{"compound": "ordered Ta0.5Nb0.5C", "space_group": "Pmma, orthorhombic", "system": "neutral niobium monovacancy, 32 atoms/cell", "method": "PBEsol", "mean outward displacement of first-shell atoms from the defect site [Å]": 0.011, "max. displacement of host atoms [Å]": 0.084}
{"compound": "alpha-quartz BeF2", "space_group": "P3121, trigonal", "system": "neutral beryllium monovacancy, 27 atoms/cell", "method": "PBE", "mean outward displacement of first-shell atoms from the defect site [Å]": -0.054, "max. displacement of host atoms [Å]": 0.578}